Formula	Symmetry	System	Method	Result
Ni5InTe	P4/mmm	I substituting for Te, 1 in 4	DFT (PBEsol)	density of electronic states g(E) within roughly 0.4 eV on either side of the Fermi level 0.687 states/eV per atom
NbGe$_{2}$	#153	Au substituting for Ge ($\mathrm{Au_{Ge}}$), site fraction 1/18	DFT (PBEsol)	density of electronic states g(E) within roughly 0.4 eV on either side of the Fermi level 0.346 states/eV per atom
Y$_{2}$GaGe$_{2}$	#12	-	r2SCAN meta-GGA	density of electronic states g(E) within roughly 0.4 eV on either side of the Fermi level 0.435 states/eV per atom; G$_{VRH}$ 47.04 GPa; Young's modulus E in the Hill approximation 118.1 GPa; ν$_{H}$ 0.255; aggregate compressional wave velocity V$_{P}$ 4.857 km/s; isotropic aggregate V$_{S}$ 2.784 km/s
La$_{2}$Pd$_{3}$TiGe$_{4}$	#115	-	WC	density of electronic states g(E) within roughly 0.4 eV on either side of the Fermi level 0.516 states/eV per atom
PtPd$_{9}$Sn$_{2}$	#123	Pb substituting for Sn ($\mathrm{Pb_{Sn}}$), site fraction 1/8	DFT (PBEsol)	density of electronic states g(E) within roughly 0.4 eV on either side of the Fermi level 0.917 states/eV per atom
Ni$_{3}$AgCo$_{2}$Sn$_{2}$	#6	-	r2SCAN meta-GGA	density of electronic states g(E) within roughly 0.4 eV on either side of the Fermi level 0.706 states/eV per atom; spin polarization around the Fermi energy -33.42 %; largest on-site spin moment 1.744 μB
TiMnGaC	#187	neutral C vacancy ($\mathrm{V_{C}}$), periodic cell with 32 atoms	r²SCAN+rVV10	density of electronic states g(E) within roughly 0.4 eV on either side of the Fermi level 0.583 states/eV per atom; spin polarization around the Fermi energy -1.14 %; total magnetic moment per cell 18.65 μB; largest on-site spin moment 2.947 μB
Ta$_{2}$CrB$_{6}$	#191	-	PBEsol+SOC	density of electronic states g(E) within roughly 0.4 eV on either side of the Fermi level 0.382 states/eV per atom; largest on-site spin moment 1.846 μB; magnitude of the largest atomic orbital magnetic moment 0.006 μB